Simulation summary

When SrZrN2 [I-42d] (at 6 GPa) is calculated with DFT-HSE06, the volume change is -7.433 %.

We ran DFT-HSE06 on LuAgMo2O8 [P-3m1] (at 10 GPa) and found that its volume change is -13.34 %.

When Mo2Au [I4/mmm] (at 15 GPa) is calculated with DFT-r2SCAN, the volume change is -5.348 %.

We ran DFT-r2SCAN on TaCo5Al4 [No. 123] (at 6 GPa) and found that its volume change is -2.679 %.

When CaAuGa6 [No. 123] (at 20 GPa) is calculated with DFT-r2SCAN, the volume change is -17.67 %.

We ran DFT-PBEsol on MnFeNi6 [No. 123] (at 2 GPa) and found that its volume change is -0.929 %.

When TaSn3S2Se6 [P3m1] (at 3 GPa) is calculated with r²SCAN+D3(BJ), the volume change is -7.185 %.

We ran r²SCAN+D3(BJ) on Bi3Se3O2 [No. 139] (at 6 GPa) and found that its volume change is -7.343 %.

We ran HSE06+D3 on PICl6 [No. 113] (at 8 GPa) and found that its volume change is -31.12 %.

When Sn2Zn2TeSSe2 [No. 156] (at 6 GPa) is calculated with r²SCAN+rVV10, the volume change is -13.23 %.

When PbTiGeO5 [C2/c] (at 8 GPa) is calculated with DFT-r2SCAN, the volume change is -5.647 %.

When MgCd2Hg2S5 [No. 160] (at 6 GPa) is calculated with DFT-r2SCAN, the volume change is -7.997 %.

We ran DFT-r2SCAN on Ge3Si4C3 [No. 160] (at 4.5 GPa) and found that its volume change is -3.578 %.

We ran DFT-PBEsol on Ta2RuCo [No. 123] (at 12 GPa) and found that its volume change is -4.231 %.

We ran DFT-r2SCAN on Nb3Si5C8 [No. 156] (at 2 GPa) and found that its volume change is -0.952 %.

We ran DFT-r2SCAN on TaNbC2 [P-3m1] (at 8 GPa) and found that its volume change is -2.906 %.